According to DFT-r2SCAN, Nd₃IrSi₂ [#62] has a formation energy from the elements of -0.8 eV/atom. According to DFT-r2SCAN, Ba4Ca3 [I4/mmm] has a formation energy from the elements of 0.0 eV/atom.